DFT results

1. B3N2As (Cm), same cell size and shape as B3N2P: rev-vdW-DF2 mean distance to the nearest neighbour 1.542 Å, mean distance from the As site to its 4 nearest neighbours 1.989 Å
2. VTe2, sheet, on the lattice of CrTe2: GGA-PBEsol mean distance to the nearest neighbour 2.655 Å, height between the outermost atoms 3.474 Å, mean distance from the V site to its 6 nearest neighbours 2.685 Å
3. Ba3TaHf2O9 (P4/mmm), on the lattice of Ba3TaTi2O9: GGA-PBE mean distance to the nearest neighbour 2.199 Å, mean distance from the Hf site to its 6 nearest neighbours 2.045 Å
4. Na4SnO4 (P-1), +2% uniaxial strain along [001], other dimensions held: GGA-PBE mean distance to the nearest neighbour 2.161 Å, shortest distance from O to its first shell of neighbours 1.975 Å, longest distance from O to its first shell of neighbours 2.012 Å